Simulation summary

1. AlAgPdHf (P4̄3m): r2SCAN theoretical density 10.28 g/cm^3, average nearest-neighbor distance 2.768 Å, a-axis length 6.474 Å